DFT results

[r2SCAN+rVV10] C4H11NO6P2 [P-1]: m* of holes at 7° from the a-axis = 2.4 mₑ, m* of holes at 8° from the normal to (001) = 2.8 mₑ, hole effective mass at 6° from the normal to the ac plane = 11 mₑ